Simulation summary

an extra boron atom in an interstitial position near the (001) Si/SiO₂ boundary (atomistic model 2) (0.6 Å into the Si from interface 1, bonded to 2 O + 1 Si at charge +1, bonded to 2 O + 1 Si at charge -1, Fermi level at the VBM of Si, against α-rhombohedral B) was studied in HSE06 hybrid DFT (remark: one site in one model; includes a wider rearrangement of the stack; not converged with the cell's size; not checked against measurements), where its defect formation energy in charge state +1 equals 0.93 eV, its defect formation energy in charge state 0 equals 1.28 eV and its defect formation energy in charge state -1 equals 2.43 eV.
Within HISS, O_i point defect near the interface of a-Al₂O₃ on a-InGaZnO₄ (5.0 Å into the amorphous Al2O3 from interface 2, bonded to 1 O at charge +2, bonded to 3 Al at charge -2, Fermi level at the VBM of amorphous InGaZnO4, against O2 molecules) (remark: one site in one model; not converged with the cell's size; its depth differs with its charge; not checked against measurements) is found to have a defect formation energy in charge state +2 of -2.07 eV and a defect formation energy in charge state -1 of 3.68 eV.
OH adsorbed on Ir(111) precovered with 5.8 CH3C per nm² (1.03 nm² cell) was studied in rev-vdW-DF2 (remark: this method missed its lab check on clean surfaces), where its E_form using H₂O gas and H₂ gas as references equals 0.21 eV and its change in adsorption energy relative to the clean surface (positive = weaker binding) equals 0.01 eV.
P adatom on Pt(111) was studied in optB88-vdW//rev-vdW-DF2 (remark: the same calculation in rev-vdW-DF2 missed its lab check), where its E_form using PH₃ gas and H₂ gas as references equals -2.27 eV.
Zr on Si's site near the interface of Hf0.5Zr0.5O2/SiO2 on Si(001) (0.8 Å into the amorphous SiO2 from interface 3, the second interface of SiO2 with Hf0.5Zr0.5O2, at a site bonded to 4 O, Fermi level at the VBM of Si, against hcp Zr and Si) was studied in HSE06 hybrid DFT (remark: one site in one model; a hybrid's energy for a metal is a doubtful reference; not checked against measurements), where its defect formation energy in charge state 0 equals -0.30 eV.
Within r2SCAN meta-GGA, C on Si's site near the interface of nitrided SiO2 on the polar faces of 4H-SiC (3.9 Å into the 4H-SiC from interface 2, the C face, (000-1), of 4H-SiC against nitrided SiO2, at a site bonded to 4 C, Fermi level at the VBM of 4H-SiC, against graphite and Si) (remark: one site in one model; not checked against measurements) is found to have a defect formation energy in charge state +1 of 4.49 eV, a defect formation energy in charge state 0 of 4.05 eV, a defect formation energy in charge state -1 of 7.15 eV and a defect formation energy in charge state -2 of 9.79 eV.
Within RPBE//rev-vdW-DF2, Rh(CH₂CHCH₂)₂* on I-precovered Rh(111), 3.8 I nm⁻² (1.57 nm² cell) (remark: the same calculation in rev-vdW-DF2 missed its lab check on clean surfaces) is found to have a formation energy relative to Rh(s), CH₄(g) and H₂(g) of 8.18 eV.
Within RPBE//rev-vdW-DF2, Cu(CH3CH(CH2)CH3) adsorbed on Al/Cu-terminated θ-CuAl2(101) (remark: the same calculation in rev-vdW-DF2 missed its lab check; a bond is so stretched that an adsorbate may be little more than its pieces) is found to have a formation energy relative to Cu(s), CH₄(g) and H₂(g) of 3.38 eV.
Ni(CH2CHCH2)Cp adsorbed on Ni/Si-terminated NiSi(111) precovered with 5.2 Cl per nm² (1.16 nm² cell) was studied in r2SCAN+rVV10//rev-vdW-DF2 (remark: the same calculation in rev-vdW-DF2 missed its lab check on clean surfaces; the search may have missed a lower arrangement of the layer), where its ΔE_form vs. gas-phase CpNi(CH2CHCH2) equals -0.73 eV.